Simulation summary

Crystal & Case & Method & Remark & Segregation energy E_seg, referenced to the lowest-energy site in bulk Mo (negative means segregation is favorable) [eV] \\
\hline
S interstitial at the asymmetric Σ75 (3 -4 0)/(2 -11 10) grain boundary in bcc Mo (52.2°) & site 3 of 93, sorted from most to least stable with an ML potential, 0.67 solute atoms nm⁻² & DFT (PBEsol) & not checked against measurements & -2.65 \\